{"compound": "tetragonal ScNi2Cu4", "space_group": "I4/mmm", "method": "r2SCAN", "EFG asymmetry (Cu)": 0.92, "absolute value of the nuclear quadrupole coupling constant of copper [MHz]": 22.3, "highest-frequency Cu NQR line [MHz]": 12.6}
{"compound": "rhombohedral MnSbF2", "space_group": "R-3m", "method": "r²SCAN+U+rVV10", "λ at the reflectance dip [nm]": 620, "reflectance at the dip minimum [%]": 28}
{"compound": "orthorhombic Y3InAl", "space_group": "Cmcm", "method": "r2SCAN", "nearest-neighbour Y–Al distance [Å]": 3.20, "nearest-neighbour Y–In distance [Å]": 3.21}
{"compound": "monoclinic C13H11N3O2", "space_group": "Cc", "method": "r²SCAN+rVV10 shifted to the HSE06 gap", "calculated energy difference ΔE (absorption onset minus band gap) [eV]": 0.00, "photon energy at which the direct absorption coefficient reaches 10 μm⁻¹ [eV]": 2.27, "coefficient of direct absorption for 589 nm light [per μm]": 0.00, "ideal solar cell efficiency for a 0.5 μm thick absorber with direct absorption only [%]": 16.1}
{"compound": "tetragonal BaRh2B2N", "space_group": "I4/mmm", "method": "r2SCAN", "remark": "metallic, and in good metals electrons carry most of the heat", "B/G": 3.21, "longitudinal sound velocity [km s⁻¹]": 5.53, "S-wave velocity VS [km s⁻¹]": 2.59, "vm [km s⁻¹]": 2.92, "Debye temperature [K]": 367, "κL,min [W m-1 K-1]": 1.1}
{"compound": "HfCo2Pd", "space_group": "P4/mmm", "method": "r2SCAN", "spontaneous magnetization [T]": 0.38, "spin polarization of the density of states at the Fermi level [%]": -89}
{"compound": "monoclinic C14H12ClCuN2O4", "space_group": "C2/c", "method": "r²SCAN+rVV10 shifted to the HSE06 gap", "RI (long-wavelength limit)": 1.82, "ε∞": 3.33, "refractive index at 589 nm": 1.91, "Δn(λ → ∞)": 0.427, "589 nm birefringence": 0.541, "photon energy at which the direct absorption coefficient reaches 1 μm⁻¹ [eV]": 2.49}
{"compound": "orthorhombic MnPd5Au2", "space_group": "Pbam", "method": "r2SCAN", "largest sphere-integrated spin magnetic moment [Bohr magnetons]": 4.26, "average spin splitting within 1 eV below the valence band maximum [eV]": 0.018, "average spin splitting in the lowest 1 eV of unoccupied states [eV]": 0.030, "total energy of the lowest non-AM ordering minus that of the lowest AM ordering [meV per magnetic atom]": 10}
{"compound": "triclinic Li2SnP2O7", "space_group": "P-1", "method": "r2SCAN", "energy separation ΔE to the next valence band [eV]": 0.05}
{"compound": "tetragonal GaPH4Cl4", "space_group": "I4_1/a", "method": "r²SCAN+rVV10", "average electron effective mass [m_0]": 0.58}
{"compound": "orthorhombic Sr5Si6", "space_group": "Cmmm", "method": "r2SCAN", "DOS at EF [per eV per atom]": 0.49}
{"compound": "triclinic C15H14BrNO2", "space_group": "P-1", "method": "r²SCAN+rVV10", "average QTAIM atomic volume of C [Å³]": 9.9, "average QTAIM atomic volume of H [Å³]": 6.0, "average QTAIM atomic volume of O [Å³]": 15.3, "average QTAIM atomic volume of N [Å³]": 13.1, "average QTAIM atomic volume of Br [Å³]": 36.0}
{"compound": "monoclinic Pd8CuIn2", "space_group": "C2/m", "method": "r2SCAN", "unscreened Drude ħω_p [eV]": 4.57, "minimum unscreened plasma energy over polarizations [eV]": 4.05, "−ε′/ε″ (633 nm)": 0.43, "absorptance averaged over the solar spectrum in the opaque limit [%]": 35, "T_lum (film thickness 10 nm) [%]": 27, "hyperbolic window width [eV]": 0.00}
{"compound": "tetragonal IrCu2Zn5", "space_group": "I4/mmm", "method": "r2SCAN", "nearest-neighbour Cu–Zn distance [Å]": 2.52, "nearest-neighbour Ir–Zn distance [Å]": 2.66, "minimum Zn–Zn interatomic distance [Å]": 2.66}
{"compound": "monoclinic ErNiO3", "method": "r²SCAN+U", "elastic stiffness constant C11 [GPa]": 293, "elastic stiffness constant C12 [GPa]": 161, "elastic stiffness constant C13 [GPa]": 130, "elastic stiffness constant C22 [GPa]": 304, "elastic stiffness constant C23 [GPa]": 148, "elastic stiffness constant C33 [GPa]": 331}
{"compound": "monoclinic Ba6GaI5", "space_group": "C2/m", "method": "r²SCAN+rVV10", "number of electrons in occupied 5p states per I atom": 5.7, "occupied I 5p band center relative to the Fermi level [eV]": -5.50}
{"compound": "SrAg2CrF8", "space_group": "P2/m", "method": "r²SCAN+U", "current spin polarisation P [%]": 100}
{"compound": "monoclinic Rb2NpI2Cl4", "space_group": "C2/m", "method": "r²SCAN+rVV10 shifted to the HSE06 gap", "photon energy at which the direct absorption coefficient reaches 1 μm⁻¹ [eV]": 3.10, "calculated energy difference ΔE (absorption onset minus band gap) [eV]": 0.17, "photon energy at which the direct absorption coefficient reaches 10 μm⁻¹ [eV]": 3.83, "coefficient of direct absorption for 589 nm light [per μm]": 0.00, "ideal solar cell efficiency for a 0.5 μm thick absorber with direct absorption only [%]": 2.7}
{"compound": "tetragonal MnPd12Ag3", "space_group": "P4/mmm", "method": "r2SCAN", "avg. Bader charge (Mn) [e]": 0.99, "avg. Bader charge (Pd) [e]": -0.12, "avg. Bader charge (Ag) [e]": 0.16}
{"compound": "orthorhombic ordered Sn0.75Ge0.25Se", "space_group": "Pmn2_1", "method": "r²SCAN+rVV10", "energy separation ΔE to the next valence band [eV]": 0.00}
{"compound": "ZrTiSi2", "space_group": "P21/m", "method": "r2SCAN", "bulk modulus B [GPa]": 149}
{"compound": "rhombohedral BiNi2SnO6", "space_group": "R3", "method": "r²SCAN+U", "elastic stiffness constant C15 [GPa]": 5.2}
{"compound": "triclinic C34H28Cl4Cu2N2O8", "space_group": "P-1", "method": "r²SCAN+rVV10", "effective mass of holes in the a direction [m_0]": 1.1}
{"compound": "Pt2Ag3Au2", "space_group": "C2/m", "method": "r2SCAN", "interband contribution to ε2 at 0.5 eV": 78, "interband contribution to ε2 at 0.75 eV": 39, "interband contribution to ε2 at 1 eV": 27, "interband contribution to ε2 at 1.25 eV": 22, "interband contribution to ε2 at 1.5 eV": 22, "interband contribution to ε2 at 2 eV": 17}